Task: estimate the transition-state theory on RPBE with r2SCAN+rVV10's prefactor result for a single Ni adatom at a close-packed step of Ag(100) (remark: the same calculation in r2SCAN+rVV10 missed its lab check on barriers; the adatom is metastable, as it's lower once it enters or rearranges the surface; functionals disagree on its spin).
Answer: rate per path of hopping along the step's foot (25 °C) 59000 s⁻¹, rate per path of hopping along the step's foot (100 °C) 2.2e+06 s⁻¹, rate per path of hopping along the step's foot (250 °C) 1.4e+08 s⁻¹ and rate per path of hopping along the step's foot (400 °C) 1.4e+09 s⁻¹

Task: estimate the transition-state theory on PBEsol with r2SCAN+rVV10's prefactor result for a single Al adatom at an A-type step on Al(111) with Sb in every other edge site (remark: the same calculation in r2SCAN+rVV10 missed its lab check on barriers; the adatom is metastable, as it's lower once it enters or rearranges the surface; the added element's arrangement is assumed).
Answer: rate per path of hopping along the step's foot (25 °C) 3.1e+08 s⁻¹, rate per path of hopping along the step's foot (100 °C) 2e+09 s⁻¹, rate per path of hopping along the step's foot (250 °C) 1.7e+10 s⁻¹ and rate per path of hopping along the step's foot (400 °C) 5.7e+10 s⁻¹

Task: estimate the transition-state theory on PBEsol with r2SCAN+rVV10's prefactor result for a single Ag adatom at an A step (with a square microfacet) of Cu(111) (remark: the same calculation in r2SCAN+rVV10 missed its lab check on barriers).
Answer: rate per path of hopping along the step's foot (25 °C) 3.4e+08 s⁻¹, rate per path of hopping along the step's foot (100 °C) 2e+09 s⁻¹, rate per path of hopping along the step's foot (250 °C) 1.5e+10 s⁻¹ and rate per path of hopping along the step's foot (400 °C) 4.7e+10 s⁻¹

Task: estimate the transition-state theory on RPBE with PBEsol's prefactor result for an isolated Ta adatom at the B-type step (triangular microfacet) on Hf(0001) (remark: the same calculation in r2SCAN+rVV10 missed its lab check on barriers; the adatom is metastable, as it's lower once it enters or rearranges the surface).
Answer: rate per path of hopping along the step's foot (25 °C) 1.1e+10 s⁻¹ and rate per path of hopping along the step's foot (100 °C) 3.1e+10 s⁻¹

Q: What does transition-state theory on r2SCAN+rVV10 with PBEsol's prefactor give for a single Ni adatom at a B step (with a triangular microfacet) of Pd(111) (remark: this method missed its lab check on barriers; the slab's magnetism may be an artefact)?
A: The rate per path of hopping along the step's foot (25 °C) is 340000 s⁻¹, the rate per path of hopping along the step's foot (100 °C) is 8.1e+06 s⁻¹, the rate per path of hopping along the step's foot (250 °C) is 3e+08 s⁻¹ and the rate per path of hopping along the step's foot (400 °C) is 2.2e+09 s⁻¹.